Calculated properties

With harmonic transition-state theory on RPBE//rev-vdW-DF2, we obtain for CH3OH* → CH3O* + H* on Mo(110) precovered with 2.7 CH2CHCH2/nm² (periodic surface cell of 1.12 square nanometres) (remark: any barrier to entering the layer is left out) a base-10 logarithm of the reaction probability per incident gas molecule at 300 °C, if not blocked by the layer of -6.0.

Calculations on N2H4* decomposition to 2 NH2* on the (0001) surface of ruthenium already carrying 1.9 cyclopentadienyl (Cp) groups per square nanometer (periodic surface cell of 1.59 square nanometres) with harmonic transition-state theory on optB88-vdW//rev-vdW-DF2 (remark: the same calculation in rev-vdW-DF2 missed its lab check on clean surfaces' barriers; any barrier to entering the layer is left out) yield a base-10 logarithm of the reaction probability per incident gas molecule at 300 °C, if not blocked by the layer of 0.0.